Computed values

According to WC, hafnium(IV) carbide (P6_3/mmc, No. 194) has a density of states within about 0.2 eV of the Fermi level of 0.085 states/eV per atom.

At the DFT (PBEsol) level, WCo4Ni3 (P-4m2, No. 115) shows a density of states within about 0.2 eV of the Fermi level of 0.910 states/eV per atom, a spin polarisation near the Fermi level of -69.82 % and a largest spin moment on one atom of 1.830 μB.

At the DFT-LDA level, Cr2Ga (I4/mmm) (on the lattice of Cr2Al) shows a density of states within about 0.2 eV of the Fermi level of 0.867 states/eV per atom and a mean Fermi velocity of 2.723 10⁵ m/s.

According to BLYP, Al2Ru (Fm-3m, No. 225) (same cell size and shape as Al2Cu) has a density of states within about 0.2 eV of the Fermi level of 0.424 states/eV per atom and a mean Fermi velocity of 7.492 10⁵ m/s.

At the DFT (PBE) level, Hf2Ta2NbC5 (R-3m) (+2% biaxial strain in the (0001) plane) shows a density of states within about 0.2 eV of the Fermi level of 0.254 states/eV per atom, an energy relative to the unstrained cell of 16.92 meV/atom and a mean in-plane stress, positive in tension of 11.39 GPa.

At the DFT (PBE) level, VHfCN (P4/mmm, No. 123) (-1% isotropic strain within the (001) plane) shows a density of states within about 0.2 eV of the Fermi level of 0.632 states/eV per atom and a mean in-plane stress, positive in tension of -6.304 GPa.

At the DFT (PBEsol) level, Au2Bi (P6_3/mmc, No. 194) (at 1.5 GPa) shows a density of states within about 0.2 eV of the Fermi level of 0.357 states/eV per atom.

According to r²SCAN+rVV10, L10 AuCu (P4/mmm) has a density of states within about 0.2 eV of the Fermi level of 0.291 states/eV per atom and a mean Fermi velocity of 11.70 10⁵ m/s.

According to DFT (r2SCAN), MnVN2Br2 (P-6m2, No. 187) (+0.75% isotropic strain within the (0001) plane) has a density of states within about 0.2 eV of the Fermi level of 0.370 states/eV per atom, a spin polarisation near the Fermi level of 73.38 % and a largest spin moment on one atom of 4.388 μB.

At the DFT-LDA level, Cu3Au-type ScPt3 shows a density of states within about 0.2 eV of the Fermi level of 0.674 states/eV per atom and a mean Fermi velocity of 3.940 10⁵ m/s.

According to rev-vdW-DF2, CdSiAsCl (P3m1) (on the lattice of CdSiSbCl) has a density of states within about 0.2 eV of the Fermi level of 0.368 states/eV per atom.

At the rSCAN level, Ni2PtPd (Pmmm, No. 47) shows a density of states within about 0.2 eV of the Fermi level of 1.137 states/eV per atom, a mean Fermi velocity of 3.066 10⁵ m/s, a spin polarisation near the Fermi level of -69.08 % and a largest spin moment on one atom of 0.879 μB.

According to BLYP, TaMoN2 (P-3m1, No. 164) (+0.8% isotropic strain within the (10-10) plane) has a density of states within about 0.2 eV of the Fermi level of 0.443 states/eV per atom, a mean Fermi velocity of 5.561 10⁵ m/s, an energy relative to the unstrained cell of 2.652 meV/atom and a mean in-plane stress, positive in tension of 4.874 GPa.

At the revPBE level, Co2Ni2GeSi3 (Pm, No. 6) shows a density of states within about 0.2 eV of the Fermi level of 0.377 states/eV per atom.

According to DFT (PBE), RuIr (P-6m2, No. 187) (-3.6% isotropic strain within the (0001) plane) has a density of states within about 0.2 eV of the Fermi level of 0.990 states/eV per atom, a mean Fermi velocity of 5.466 10⁵ m/s and a mean in-plane stress, positive in tension of -30.59 GPa.

According to DFT (PBEsol), ScCo3C (Pm-3m, No. 221) (remark: doubtful) has a density of states within about 0.2 eV of the Fermi level of 0.384 states/eV per atom.

At the WC level, nickel monosilicide (Pmmn, No. 59) (uniaxial strain ∥ [010]: +2.4%, transverse dimensions constant) shows a density of states within about 0.2 eV of the Fermi level of 0.281 states/eV per atom and a mean Fermi velocity of 5.677 10⁵ m/s.

At the DFT (PBEsol) level, Zr2CTl MAX phase (same cell size and shape as Zr2CSn) shows a density of states within about 0.2 eV of the Fermi level of 0.312 states/eV per atom, a shear modulus (Hill average) of 89.23 GPa, a Young's modulus (Hill average) of 222.7 GPa, an elastic constant C11 of 281.1 GPa, an elastic constant C12 of 83.97 GPa and an elastic constant C13 of 83.16 GPa.

At the DFT (PBEsol) level, ZrTiSi4 (F222, No. 22) (+2% strain applied along the [001] axis) shows a density of states within about 0.2 eV of the Fermi level of 0.363 states/eV per atom, an energy relative to the unstrained cell of 6.929 meV/atom and a uniaxial stress, positive in tension of 7.067 GPa.

According to r²SCAN+rVV10, ZrMoN2 (P-6m2, No. 187) (-1.5% isotropic strain within the (0001) plane) has a density of states within about 0.2 eV of the Fermi level of 0.208 states/eV per atom.

At the DFT (PBE) level, MnCuPtGa (F-43m, No. 216) shows a density of states within about 0.2 eV of the Fermi level of 0.477 states/eV per atom, a mean Fermi velocity of 5.963 10⁵ m/s, a spin polarisation near the Fermi level of -24.72 % and a largest spin moment on one atom of 3.617 μB.

According to DFT-LDA, Ni4MnCu3 (I4/mmm) (+1.5% biaxial strain in the (001) plane) has a density of states within about 0.2 eV of the Fermi level of 0.955 states/eV per atom, a spin polarisation near the Fermi level of -16.99 % and a largest spin moment on one atom of 3.260 μB.

According to r²SCAN+SOC, TaWAs2 (Pmm2, No. 25) (-1.2% isotropic strain within the (100) plane) has a density of states within about 0.2 eV of the Fermi level of 0.379 states/eV per atom and a mean Fermi velocity of 4.222 10⁵ m/s.

At the DFT (r2SCAN) level, MnAs (P63/mmc) shows a density of states within about 0.2 eV of the Fermi level of 0.468 states/eV per atom, a mean Fermi velocity of 4.591 10⁵ m/s, a spin polarisation near the Fermi level of -7.32 % and a largest spin moment on one atom of 3.129 μB. Experimentally, it has an ordered moment of 3.4 μB (NiAs type, for Mn).

According to DFT-LDA, RuNbS4 (P-6m2) has a density of states within about 0.2 eV of the Fermi level of 0.664 states/eV per atom.

At the DFT (r2SCAN) level, La2PtAlSi2 (Imm2) shows a density of states within about 0.2 eV of the Fermi level of 0.540 states/eV per atom.

At the DFT (r2SCAN) level, rhombohedral Sb (R-3m) (+2.4% biaxial strain in the (0001) plane, other dimensions held) (remark: doubtful: the k-mesh, or the interpolation on it, may be too coarse) shows a density of states within about 0.2 eV of the Fermi level of 0.049 states/eV per atom.

According to DFT-LDA, In2NP (P-6m2, No. 187) (remark: doubtful) has a density of states within about 0.2 eV of the Fermi level of 0.232 states/eV per atom.

According to optB88-vdW, PtSSe (P-6m2, No. 187) has a density of states within about 0.2 eV of the Fermi level of 0.656 states/eV per atom.

According to DFT (PBEsol), Pt3Al4 (C2/m, No. 12) (same cell size and shape as Ni3Al4) has a density of states within about 0.2 eV of the Fermi level of 0.305 states/eV per atom.

According to DFT (PBE), La2MnAlO6 (P4/mmm, No. 123) has a density of states within about 0.2 eV of the Fermi level of 0.209 states/eV per atom and a largest spin moment on one atom of 2.674 μB.

According to DFT-LDA, Zr2TiSe6 (P-3m1) has a density of states within about 0.2 eV of the Fermi level of 0.479 states/eV per atom.